Simulation summary

Calculations on the gas-phase reaction AsH2(NiPr2) → AsH3 + iPrN=CMe2 with CCSD(T)//PBE0-D3(BJ) (remark: not checked against measurements) yield a one-step enthalpic barrier at 298 K of 236.6 kJ/mol. Calculations on the reaction HfCl4 → HfCl3* + Cl* at a full inhibitor layer of bis(dimethylamino)dimethylsilane (bound by SiMe2(NMe2)2 + H* → SiC4H12N* + C2H7N; 1.7 per nm²) on amorphous HfO2 with 6.7×10¹⁴ OH/cm² (1.19 nm² cell) with rev-vdW-DF2//r2SCAN+rVV10 (remark: not checked against measurements; includes a rearrangement of the surface; one patch of a glass that a learned potential made) yield a TS energy relative to separated reactants of -0.77 eV, an activation barrier relative to the adsorbed state of 1.02 eV, a ΔETS, inhibited minus uninhibited surface, each at its best site of 0.99 eV and an E(adsorbed products) − E(separated reactants) of -0.87 eV. Calculations on self-trapped holes (peroxide, charge state +2) in amorphous In-Zn-O (In:Zn = 2:1) (charge +2, as a peroxide ion, with O bonded to Zn at 2.03 Å, Zn at 2.22 Å, In at 2.22 Å, and O bonded to Zn at 1.98 Å, In at 2.34 Å, Zn at 2.45 Å) with r2SCAN meta-GGA (remark: a learned potential made the glass; the holes would rather be in the valence band) yield a bond length d(O-O) of 1.505 Å, a wavenumber of the highest harmonic normal mode of the defect in a frozen host of 815 cm-1 and an average Bader charge of those O atoms of -0.71 e. Calculations on Mo interstitial migration in tetragonal Ti2N (dititanium nitride) in P4_2/mnm, No. 136 with HSE06 on r2SCAN geometries (remark: not checked against measurements; a lower, disordered structure isn't counted; a hybrid on so coarse a k-mesh is unreliable in a metal) yield an energy barrier for migration parallel to [001] of 0.51 eV. Calculations on *Mo(NH)F4 → *MoF4 + *NH on β-Mo2N(001) (Mo/N-terminated) with harmonic transition-state theory on r2SCAN+rVV10//rev-vdW-DF2 (remark: the same calculation in rev-vdW-DF2 missed its lab check on barriers; may include the slab's own magnetism) yield a log10 of the backward rate constant in site⁻¹ s⁻¹ at 300 °C and unit coverages of -3.4. Calculations on the gas-phase dissociative electron attachment e⁻ + ZrCpH2 → ZrH2⁻ + Cp with ωB97M-V//ωB97X-D3(BJ) (remark: not checked against measurements) yield a thermodynamic energy threshold E_thr at 0 K of 4.01 eV. Calculations on the reaction Ga* + 3 F* + 2 HI(g) → Ga vacancy + GaFI2(g) + 2 HF(g) at a top Ga atom (originally bonded to 3 F and 2 O) on fluorinated β-Ga2O3(010) with 11.6 F/nm² (1.37 nm² cell) with rev-vdW-DF2//r2SCAN+rVV10 (remark: r2SCAN+rVV10 missed its lab check on which materials etch; the surface is metastable, as it has a lower form) yield an overall reaction energy per removed atom of 2.79 eV. Calculations on the Ag(001)/P4mm-PbZr0.5Ti0.5O3(001)/Ag(001) junction in short circuit (17 cation planes thick, ending in PbO, ordered alloy, fcc Ag strained to fit the film, single domain, planes counted from the interface that the polarization points away from) with r2SCAN+rVV10 (remark: not checked against measurements; an interface reacted) yield an average Bader charge of the cations in cation plane 7 of 1.40 e, an average Bader charge of the cations in cation plane 8 of 2.46 e, an average Bader charge of the cations in cation plane 9 of 1.40 e, an average Bader charge of the cations in cation plane 10 of 2.46 e, an average Bader charge of the cations in cation plane 11 of 1.40 e and an average Bader charge of the cations in cation plane 12 of 2.46 e. Calculations on calcium and silicon co-doped GaN, hexagonal BN-like polymorph with planarity enforced, 8.33% and 8.33% of cation sites respectively (stress-free, one quasi-random Ga40Ca4Si4N48 cell) with r2SCAN+rVV10 (remark: the same calculation in HSE06 missed its lab check) yield a computed E_gap (counting any defect levels) of 1.85 eV. With harmonic transition-state theory on optB88-vdW//rev-vdW-DF2, we obtain for the reaction SiH3CH2CHCH2* → SiH2CH2CHCH2* + H* on Si-terminated CoSi2(111) (remark: the same calculation in rev-vdW-DF2 missed its lab check on barriers) a log10 of the forward rate constant in s⁻¹ at 200 °C of 6.7, a log10 of the forward rate constant in s⁻¹ at 300 °C of 7.6, a log10 of the forward rate constant in s⁻¹ at 400 °C of 8.2, a log10 of the backward rate constant in site⁻¹ s⁻¹ at 300 °C and unit coverages of 1.1 and a log10 of the reactive sticking probability at 300 °C of -5.5. Calculations on an O atom (bonded to 1 In and 2 Zn at 1.90 to 2.10 Å) in amorphous indium gallium zinc oxide with an atomic ratio of In:Ga:Zn = 2:1:2 (defect-free, quenched sample 4) with r2SCAN with semicore states (remark: such values missed their lab check; a learned potential made the glass) yield a ¹⁷O quadrupole coupling constant (C_Q) of 4.14 MHz. With GGA-PBEsol, we obtain for interstitial Ni in diamond cubic Si in Fd-3m (neutral) a separation between the nickel atom and each of its 3 nearest silicon atoms of 2.30 Å, a distance from Ni to each of its 4th through 6th closest Si neighbors of 2.39 Å and a distance between Ni and its 7th closest Si neighbour of 3.00 Å. With r2SCAN ΔSCF, we obtain for an O atom (bonded to 2 Si at 1.61 Å with an angle of 144°; 5.1 Å into the amorphous SiO2 from the electrode's outer plane) in a stack of Pt/a-SiO2/Pt junction with (111)-oriented electrodes (remark: atoms' shifts narrowly missed their lab check; one small model of the interface; the stack has a lower, rebuilt form; the shift's zero is unsure by a few tenths of an eV) an O 1s core-electron binding energy shift (ΔCEBE), zeroed at the mean for amorphous SiO2 lying 3 to 5.5 Å from the metal of 0.18 eV. With HSE06 hybrid DFT, we obtain for an As-site vacancy in GaAs (gallium(III) arsenide) (in its lowest form at each charge) (remark: a charge isn't stable at this strain) a charge transition level ε(+3/+1) relative to the VBM at -2% biaxial strain in the (001) plane, most favorable defect orientation of -0.185 eV and an ε(+3/+1) − E_VBM for the lowest-energy orientation under [110] uniaxial stress at -1% strain of -0.021 eV. With CCSD(T)//ωB97X-D3(BJ), we obtain for the gas-phase ion-pair formation e⁻ + MoFCl4 → MoCl4⁺ + F⁻ + e⁻ (remark: not checked against measurements; some of this molecule's thresholds have a large triples correction) a thermodynamic energy threshold E_thr at 0 K of 8.77 eV. With CCSD(T)//PBE0-D3(BJ), we obtain for the gas-phase reaction BF3(thf) → BF3 + THF (thf: tetrahydrofuran) a DH_298 (bond dissociation enthalpy) of 71.4 kJ/mol.